DFT results

chalcopyrite lithium aluminum telluride
functional: r2SCAN+rVV10
largest coupling of a longitudinal thickness vibration: 0.1 %
largest longitudinal piezoelectric strain coefficient: 2.0 pC/N
largest longitudinal piezoelectric stress coefficient: 0.07 C/m²
largest transverse coefficient e31,f of a clamped film: 0.09 C/m²
largest longitudinal piezoelectric voltage coefficient: 30.1 mV m/N
largest harvesting figure e31,f²/ε: 0.1 GPa

Ag2MgGeS4 (Pc), temperature: 300
functional: r2SCAN
lattice thermal conductivity in its best direction at 300 K by the Boltzmann equation in r2SCAN: 0.62 W/(m K)
mean lattice thermal conductivity with one isotope of each element at 300 K by the Boltzmann equation in r2SCAN: 0.59 W/(m K)
share of the heat-carrying phonons' scattering that is by four-phonon collisions at 300 K by the Boltzmann equation in r2SCAN: 26.6 %
free path beyond which half of the heat is carried at 300 K by the Boltzmann equation in r2SCAN: 15.7 nm
lattice thermal conductivity along a at 300 K by the Boltzmann equation in r2SCAN: 0.61 W/(m K)
lattice thermal conductivity along b at 300 K by the Boltzmann equation in r2SCAN: 0.54 W/(m K)

Li₂HfWO₆ (R3)
functional: PBEsol
shear modulus: 83 GPa
Young's modulus: 203 GPa

CuInSiTe₄ (I4̄), temperature: 300
functional: r2SCAN+rVV10
lattice thermal conductivity along c at 300 K by the Boltzmann equation in r2SCAN: 2.84 W/(m K)

CaMg₂F₆ (C2/m)
functional: Boltzmann equation in r2SCAN
share of the lattice thermal conductivity that is tunnelling between modes at 300 K by the Boltzmann equation in r2SCAN: 11.00 %
ratio of the best direction's lattice thermal conductivity to the worst's at 300 K by the Boltzmann equation in r2SCAN: 1.59
lattice thermal conductivity in its worst direction at 300 K by the Boltzmann equation in r2SCAN: 4.12 W/(m K)
mean width of the phonons, as a share of their frequency, at 300 K by the Boltzmann equation in r2SCAN: 3.60 %
mean lattice thermal conductivity in r2SCAN at 300 K: 5.2 W/(m K)

Sc2Zr3N4 (C2/m)
functional: isotropic Eliashberg theory in r2SCAN
superconducting temperature by isotropic Eliashberg theory in r2SCAN: 2.5 K

BaRhSn (Pnma)
functional: r2SCAN
net moment: 0.00 μB/atom

silver zinc tin sulfide (Ag₂ZnSnS₄) (I4̄2m)
functional: HSE06
lattice thermal conductivity along a at 300 K by the Boltzmann equation in HSE06: 2.23 W/(m K)
lattice thermal conductivity along b at 300 K by the Boltzmann equation in HSE06: 2.23 W/(m K)
lattice thermal conductivity along c at 300 K by the Boltzmann equation in HSE06: 1.67 W/(m K)
free path beyond which half of the heat is carried at 300 K by the Boltzmann equation in HSE06: 21.1 nm
mean lattice thermal conductivity with one isotope of each element at 300 K by the Boltzmann equation in HSE06: 2.06 W/(m K)
share of the heat-carrying phonons' scattering that is by four-phonon collisions at 300 K by the Boltzmann equation in HSE06: 30.6 %

BaIrO₄ (P1̄)
functional: r2SCAN
shear modulus: 23 GPa
Young's modulus: 63 GPa

TiVSnC (P63mc)
functional: PBEsol
volume: 13.8 Å³/atom

bismuth nickelate (BiNiO₃) (P2₁/c), (113̄) surface
functional: r2SCAN
surface energy: 1.00 J/m2

Hf₅NiSb₃(112̄0) surface (P6₃/mcm), without spin polarization
functional: r2SCAN
surface energy: 1.37 J/m2

YRu₂CP (Cmcm)
functional: r2SCAN
highest zone-centre line's slope with pressure: 4.50 cm⁻¹ per GPa
highest zone-centre line's Grüneisen parameter: 0.99
highest Raman-active line's slope with pressure: 3.96 cm⁻¹ per GPa
least Grüneisen parameter of a zone-centre line above 50 cm⁻¹: 0.59
bulk modulus under hydrostatic pressure: 201 GPa

Cu2InAlS4 (I-4)
functional: r2SCAN
lattice thermal conductivity in its best direction at 300 K by the Boltzmann equation in r2SCAN: 6.49 W/(m K)

NiSc₇Br₁₂ (R3̄)
functional: r2SCAN
energy of formation: -1.70 eV/atom

KScH₂As₂O₈(101̄) surface (C2/c)
functional: r2SCAN+rVV10
surface energy: 0.60 J/m2